Calculated properties

compound  method  result
H2N–Si–Si–NH2 dimers at −1% strain  VASP (PBE, initial state)  N 1s XPS peak shift 0.17 eV; left-atom Si 2p core level shift 0.33 eV; Si 2p binding energy shift of the right atom 0.41 eV
NC–Si–S–Si–F surface dimer under −2% strain  VASP (PBE, initial state)  N 1s XPS peak shift -0.89 eV; Si 2p binding energy shift of the right atom 0.84 eV
H3CO–Si(NH)–O–Si(O)–OCH3 dimers at +2% strain  VASP (PBE, initial state)  N 1s XPS peak shift -0.91 eV; Si 2p binding energy shift of the right atom 0.81 eV